First-principles data

crystal  space group  case  theory  remark  result  experimental value
Al₃AsSb₂  P-4m2  +2.25% uniaxial strain parallel to [001]  HSE06@PBE  -  calculated band gap 1.3 eV  -
indium monotelluride  -  nanosheet, in the InSe lattice  HSE06@PBE  -  electron affinity 3.4 eV  -
wurtzite beryllium oxide  -  -0.8% uniaxial strain parallel to [0001]  PBE  -  mean electronic relative permittivity 3.093  unstrained BeO (P63mc): electronic permittivity = 3 (optical dielectric constant)
InGaAsSb  Pm  -  r2SCAN  -  energy of formation -0.3 eV/atom  -
ordered In₀.₅Ga₀.₅Se₀.₅Te₀.₅  R3m  -3% equibiaxial strain in (0001), other strain components zero  PBE+D3(BJ)  -  mean distance to the nearest neighbour 2.607 Å; shortest distance from Te to its first shell of neighbours 2.775 Å; longest distance from Te to its first shell of neighbours 2.775 Å  -
GeBi₂Ga₂Te₇  P-3m1  -  LDA  doubtful: it includes the strain energy of another functional's geometry  energy of formation -0.1 eV/atom  -
rock-salt hafnium carbide  -  biaxially strained by +2% in the (001) plane  PBE  -  density of states within about 0.2 eV of the Fermi level 0.141 states/eV per atom; energy relative to the unstrained cell 16.64 meV/atom; mean in-plane stress, positive in tension 10.17 GPa  -
InGaSe3  R-3c  -  PBE  -  energy of formation -0.3 eV/atom  -